Computed values

| Compound | Method | Remark | Schottky barrier height for electrons [eV] | Schottky barrier height for holes [eV] |
|---|---|---|---|---|
| ScGa2/zinc oxide (0001) stack | r2SCAN with HSE06 band edges | this method failed its lab check | -0.89 | 3.39 |